Computed values

Compound & Symmetry & Case & Functional & Result \\
\hline
MnP$_{2}$SnS$_{6}$ & No. 5 & 2D sheet, 2-layer slab & r2SCAN+rVV10 & electron affinity 4.12 eV \\
TaWSe$_{4}$ & No. 12 & 2D sheet, 1 ML & PBE+D3(BJ) & DOS within ~0.2 eV of E$_{F}$ 0.566 states/eV per atom \\